Calculated properties

LDA gives the Zn<sub>Al</sub> defect (site 1 of 3) in monoclinic Ga<sub>2</sub>Al<sub>3</sub>P<sub>5</sub> (Cm, no. 8) (with 11.1% zinc) (remark: doubtful: the cells may differ in a second way, such as a distortion that only some of them made, so their differences needn't come from the stated change) a calculated widest DOS gap near the Fermi level E<sub>F</sub> of 1.438 eV. BLYP gives the (11-20) surface of MgZn4SSe4 (R3m) (4.0 Å film) an ionisation energy of 5.55 eV. PBE gives monoclinic hafnium titanate(100) (C2/m, no. 12) (t<sub>film</sub> = 10.1 Å) an ionisation energy of 5.93 eV. PBE gives trigonal CdZnO<sub>2</sub>(11-20) (P3m1, no. 156) (t<sub>film</sub> = 3.4 Å) an ionisation energy of 5.85 eV. r²SCAN gives trigonal InGa<sub>5</sub>Al<sub>3</sub>Sb<sub>3</sub>As<sub>6</sub> (P31m, no. 157) a hole effective mass (harmonic mean over directions) of 0.134 mₑ. LDA gives a slab cut parallel to the (110) plane of CuZnO<sub>2</sub> (approximately 8 Å in thickness, {110}-oriented in the parent tetragonal frame, lead in place of the outermost copper) a magnetization M of 0.13 μB per atom. PBEsol predicts that InGaN2 (P-4m2) (under -0.5% of biaxial strain in the (001) plane (on the ordered crystal's own axes)) has a unit-cell parameter a of 3.320 Å and a unit-cell edge length c of 4.811 Å. PBEsol predicts that a freestanding sheet of In<sub>5</sub>GaSe<sub>6</sub> has a mean nearest-neighbour (NN) spacing of 2.578 Å, a geometric thickness (center to center of the outermost atoms) of 5.245 Å, a unit-cell parameter a of 6.848 Å, an average bond length from In to its 4 closest atoms of 2.664 Å and an average bond length from Ga to its 4 closest atoms of 2.509 Å. PET-OMAD-S (machine-learned potential) gives monoclinic TaNbC<sub>2</sub> (C2/m, no. 12) a mean atomic volume of 11.0 Å³ per atom. r2SCAN+D3(BJ) gives a neutral S vacancy (site 1 of 3) in HfZrS3Se (P3m1) (24-atom cell) a mean outward NN displacement Δr around the defect of 0.080 Å and a maximum change in position of a host atom of 0.080 Å. PBE+D3(BJ) gives hexagonal TlBi<sub>2</sub> (P6/mmm, no. 191) a near-Fermi-level density of states (DOS, window half-width ≈ 0.4 eV) of 0.424 states/eV per atom. WC gives the Pb<sub>Li</sub> defect in rhombohedral lithium chloride (R-3m, no. 166) (1-in-16 doping, with +1% equibiaxial strain parallel to (111)) a total magnetization of the cell of 1 μB and a highest spin magnetic moment among all atomic sites of 0.482 μB. MACE-MPA-0+D3(BJ) (machine-learned potential) gives a neutral O vacancy in ZrGeO4 (I41/a) (24-atom cell, from the pure elements) a defect formation enthalpy ΔH<sub>f</sub> of 4.26 eV. r²SCAN gives trigonal Ga<sub>2</sub>AsSb(11-20) (P3m1, no. 156) (t<sub>film</sub> = 4.2 Å) a mean nearest-neighbour (NN) spacing of 2.448 Å, a vertical distance between the film's topmost and bottommost nuclei of 2.873 Å and a minimum atomic pair distance r<sub>min</sub> of 2.395 Å. PBE predicts that tetragonal LiZrSiP(100) (P4/nmm, no. 129) (t<sub>film</sub> = 3.5 Å) has a calculated direct band gap of 0.414 eV. rev-vdW-DF2 predicts that a freestanding sheet of monoclinic palladium selenite (P2<sub>1</sub>/m, no. 11) (1-layer) has a hole effective mass (harmonic mean over directions) of 2.039 mₑ. WC predicts that B2 IrAl (Pm-3m, no. 221) (remark: doubtful) has a near-Fermi-level density of states (DOS, window half-width ≈ 0.2 eV) of 0.251 states/eV per atom. PBE gives the Ge<sub>Ru</sub> defect in trigonal Ta<sub>3</sub>Nb<sub>3</sub>Ru<sub>2</sub>C<sub>4</sub> (P-3m1, no. 164) (with 16.7% germanium) a unit-cell parameter a of 3.137 Å, a unit-cell edge length c of 18.56 Å, an average distance from the dopant site to its 12 nearest neighbors of 2.976 Å and a lattice volume change on a per-atom basis of 0.480 %. r2SCAN+rVV10 predicts that rhombohedral Y<sub>2</sub>ScGaN<sub>4</sub> (R3m, no. 160) has a calculated energy band gap of 0.93 eV. PBEsol predicts that trigonal SnSi<sub>2</sub>Ge<sub>3</sub>(11-20) (P3m1, no. 156) (6.1-Å-thick slab passivated with hydrogen) has a nucleus-to-nucleus film thickness excluding hydrogen atoms of 4.332 Å and a minimum interatomic distance excluding H atoms of 2.393 Å. SevenNet-0 (machine-learned potential) predicts that the (10-10) surface of L11 PtCu (R-3m) (3.9 Å film) has a surface energy of 1.71 J m⁻². PBE predicts that orthorhombic Si<sub>3</sub>Ge<sub>2</sub>C<sub>3</sub>(110) (Fmm2, no. 42) (t<sub>film</sub> = 9.5 Å) has an E<sub>vac</sub> − E<sub>CBM</sub> of 4.67 eV. PBE gives the N<sub>O</sub> defect (site 4 of 4) in monoclinic Hf<sub>2</sub>TiSnO<sub>8</sub> (P2, no. 3) (1/32 substitution) a substitution energy of 5.17 eV. rVV10 gives a freestanding sheet of monoclinic Hf<sub>2</sub>S<sub>3</sub>Se (Cm, no. 8) (layer count 2) a hole effective mass (harmonic mean over directions) of 0.221 mₑ.